First-principles data

monoclinic Zr2TaNbO8F2 (space group P2); r2SCAN+rVV10 (remark: doubtful: it includes the strain energy of another functional's geometry); formation energy: -3.41 eV atom⁻¹
Ta4NiCo (space group I422), +0.5% uniaxial strain along [001]; PBEsol; volume per atom: 15.2 A^3/atom
L12 NbRh3, -3% biaxial strain in the (111) plane; PET-OMat-S (machine-learned potential) (remark: without LO-TO splitting); top zone-centre optical mode: 261 cm-1
CaLa2Se3 (space group P-3m1), on the lattice of BaLa2Se3; PBEsol; average DOS within approximately ±0.2 eV of the Fermi level: 0.497 states/eV per atom; directionally averaged bare plasma frequency: 2.770 eV; free-carrier plasma energy in the ab plane: 3.260 eV; c-axis unscreened plasma energy: 1.328 eV; mean ρ_0 × λ over crystal directions: 29.48 10⁻¹⁶ Ω m²; resistivity–mean free path product in the basal plane: 21.70 10⁻¹⁶ Ω m²
LiTlZrF6 (space group P312), on the lattice of LiTlTiF6; HSE06; calculated min. direct gap: 6.744 eV
Na2CdSnO4 (space group I-4); r2SCAN; calculated min. direct gap: 2.111 eV
tetragonal ordered Cd0.5Hg0.5S (space group P-4m2), 1 + 1 superlattice; PET-MAD-S 1.6 (machine-learned potential); lattice thermal conductivity at room temperature, averaged over x, y and z: 0.962 W m⁻¹ K⁻¹; lattice thermal conductivity κ_⊥ (normal to c) at room temperature: 1.094 W m⁻¹ K⁻¹; κ_L along the c axis at room temperature: 0.697 W m⁻¹ K⁻¹; isotropic average of the lattice thermal conductivity tensor at room temperature in the absence of isotopic disorder: 0.970 W m⁻¹ K⁻¹
AgBiF4 (space group P4/mmm); r2SCAN; formation energy: -2.12 eV atom⁻¹
tetragonal BaAlAu2Zn (space group I-4m2); LDA; calculated band gap: 0.00 eV
monoclinic W2MoC3 (space group Cm); HSE06; calculated band gap: 0.00 eV
monoclinic SrCaAl2Si2O8F2 (space group C2), -2.25% biaxial strain in the (010) plane, other dimensions held; G0W0+BSE; refractive index n at 589 nm with electron-hole interaction: 1.706
hexagonal HfZrCSe (space group P-6m2); r2SCAN; formation energy: -1.38 eV atom⁻¹
NbCu (space group P4/mmm); r2SCAN+rVV10; volume per atom: 14.6 A^3/atom
GdPd2In (space group Immm); HSE06; calculated band gap: 0.00 eV
tetragonal NiSn2 (space group I4/mcm); LDA; average DOS within approximately ±0.4 eV of the Fermi level: 0.441 states/eV per atom
monoclinic MgCd2BeTe4 (space group Pm); HLE17; calculated band gap: 2.01 eV
orthorhombic Sr2Bi2O7 (space group Imma), -2.4% uniaxial strain along [001]; HSE06; lattice parameter a: 7.801 Å; cell length b: 10.87 Å; lattice parameter c: 7.682 Å; density: 7.189 g/cm^3; average nearest-neighbor distance: 2.129 Å; shortest O–X distance (X in the first shell): 2.021 Å
tetragonal NiCu3 (space group P4/mmm); PET-OMat-S (machine-learned potential); relative energy vs. the I4/mmm polymorph: -0.22 meV/atom
rhombohedral Ti3NbC2 (space group R-3m); N12; average DOS within approximately ±0.4 eV of the Fermi level: 0.674 states/eV per atom
double perovskite Cs2NaInBr6; WC; volume per atom: 34.1 A^3/atom
tetragonal BSi2Bi (space group I-42d); r2SCAN; volume per atom: 19.4 A^3/atom
monoclinic BaLaS2 (space group C2/m); r2SCAN+SOC; average DOS within approximately ±0.4 eV of the Fermi level: 0.421 states/eV per atom
Zr2MoCu (space group P4/mmm), on the lattice of Zr2MoAu; HSE06 (remark: doubtful; without LO-TO splitting); top zone-centre optical mode: 209 cm-1
rhombohedral PdPt2Bi2 (space group R-3m); HISS (remark: without LO-TO splitting); top zone-centre optical mode: 165 cm-1
rhombohedral Hf2CAs (space group R3m); HSE06; volume per atom: 15.8 A^3/atom
cubic Er3InO (space group Pm-3m); PBEsol; density: 9.925 g/cm^3; average nearest-neighbor distance: 2.561 Å; lattice parameter a: 4.730 Å; mean distance between the erbium site and the 2 closest atoms: 2.365 Å
SiC3O8 (space group C2); TM; volume per atom: 8.5 A^3/atom
monoclinic CaOBr (space group C2/m); MACE-MPA-0+D3(BJ) (machine-learned potential); volume per atom: 21.7 A^3/atom
tetragonal AgZnBiO4 (space group I-4); PBEsol (remark: doubtful: the cell is unstable against strain in DFT); elastic modulus C11: 90.85 GPa; elastic modulus C12: 74.97 GPa; elastic modulus C13: 37.11 GPa; elastic modulus C33: 23.36 GPa; elastic modulus C44: 10.08 GPa
hexagonal HfZnNiAl (space group P63mc); PBEsol; formation energy: -0.47 eV atom⁻¹
monoclinic PtCuZn4 (space group C2/m); LDA; average DOS within approximately ±0.2 eV of the Fermi level: 0.302 states/eV per atom
hexagonal FrLuS2 (space group P63/mmc); SCAN+rVV10; volume per atom: 27.8 A^3/atom